crystal & system & method & remark & result \\
\hline
thermal ALD MoSi$_2$ grown on Si-terminated (10-11) hexagonal MoSi$_2$ with MoI$_4$, SiCl$_4$ and H$_2$ dosed in that order & doses: 10 Pa for 2 s then 100 Pa for 10 s then 100 Pa for 10 s, with 5 s purges & a mean-field microkinetic model on r²SCAN+rVV10//rev-vdW-DF2 (worse than guessing on published processes) & this model missed its lab check; growth from the precursor alone may be false; saturation is unsure, as dense layers rebuild the surface; no growth of MoSi2; that may be false, as this functional puts deposition too far uphill & net Mo growth per cycle at 100 °C 0.00 atoms/nm²; net Si growth per cycle at 100 °C 0.00 atoms/nm² \\
thermal ALD cycle Mo(C$_6$H$_6$)$_2$ → purge → SiH$_3$Cl → purge for Mo$_5$Si$_3$ on the Si-terminated (110) surface of Mo$_5$Si$_3$ & doses: 10 Pa for 2 s then 100 Pa for 10 s, with 5 s purges & a mean-field microkinetic model on optB88-vdW//rev-vdW-DF2 (worse than guessing on published processes) & this model missed its lab check; the model has no sink for the precursor's carbon, so any that stays limits growth; no growth of Mo5Si3; that may be false, as this functional puts deposition too far uphill; the lack of growth may be false, as a ligand can't leave in the model & net Mo growth per cycle at 100 °C 0.00 atoms/nm²; net Si growth per cycle at 100 °C 0.00 atoms/nm² \\
molybdenum thermal ALD on the Mo(110) surface by alternating Mo(C$_6$H$_6$)$_2$ and NH$_3$ pulses & doses: 10 Pa for 2 s then 100 Pa for 10 s, with 5 s purges & a mean-field microkinetic model on RPBE//rev-vdW-DF2 (worse than guessing on published processes) & this model missed its lab check; the model has no sink for the precursor's carbon, so any that stays limits growth; no growth of Mo, with solid Mo2C favoured; that may be false, as this functional puts deposition too far uphill; the precursor alone deposits more if its residues can form a compound & net Mo growth per cycle at 300 °C 0.00 atoms/nm² \\
thermal ALD cycle MoOCl$_4$ → purge → SiH$_2$Cl$_2$ → purge for Mo$_3$Si on the Si-terminated (110) surface of Mo$_3$Si & doses: 10 Pa for 2 s then 100 Pa for 10 s, with 5 s purges & a mean-field microkinetic model on rev-vdW-DF2 (worse than guessing on published processes) & this model missed its lab check; some by-products' volatility is assumed; saturation is unsure, as dense layers rebuild the surface; by-products leave only because the model's crowding weakens their binding; self-limited growth, off the film's composition; the amount may depend on the film's assumed reach & net Mo growth per cycle at 400 °C 1.9 atoms/nm²; net Si growth per cycle at 400 °C 3.8 atoms/nm² \\